First-principles data

Task: estimate the r2SCAN result for Mg14SnSi in P-6m2.
Answer: Sn 5s partial density of states at the Fermi level per eV per Sn atom 0.044, Sn 5p partial density of states at the Fermi level per eV per Sn atom 0.56 and Si 3p partial density of states at the Fermi level per eV per Si atom 0.62

Task: estimate the r2SCAN result for Co2 Fe1 W1 in P4/mmm, #123 (remark: metallic, and in good metals electrons carry most of the heat).
Answer: bulk modulus divided by modulus of rigidity 2.15, longitudinal elastic wave velocity (vl) 5.77 km s⁻¹, shear wave velocity 3.09 km s⁻¹, mean sound velocity vm 3.45 km s⁻¹, TD 454 K and minimum lattice thermal conductivity 1.3 W/m·K

Q: What does r2SCAN+U give for Ba2 Mn1 O4 in Pnma, #62?
A: The maximum local spin magnetic moment μ_spin within a sphere is 2.30 μB and the total energy of the lowest non-AM ordering minus that of the lowest AM ordering is -5.1 meV per magnetic atom.

Task: estimate the r2SCAN+rVV10 result for Ac1 Li2 Rb1 Sb2 in P-3m1, #164.
Answer: atomic volume 31.6 Å³ per atom

Q: What does r2SCAN+U give for Ac1 Mn1 O6 Te1 in Cc, #9?
A: The average Bader charge of Mn is 1.85 e, the average Bader charge of Ac is 2.44 e, the average Bader charge of Te is 3.42 e and the average Bader charge of O is -1.28 e.

Q: What does r2SCAN give for Cr1 In5 Rh6 in Cmmm, #65?
A: The d ln M/d ln V is 0.50 and the bulk modulus is 172 GPa.

Q: What does r2SCAN+U give for TlCoCl3 in Pbca?
A: The average Bader volume of Tl is 31.6 Å3, the average Bader volume of Co is 10.3 Å3 and the average Bader volume of Cl is 27.7 Å3.

Q: What does r2SCAN+rVV10 give for C18H24N6NiS4 in C2, #5?
A: The effective mass mn* for electrons 2° away from the a axis is 5.5 m_e, the conduction-band effective mass along b is 25 m_e and the electron effective mass along a direction 2° from the reciprocal axis c* is 36 m_e.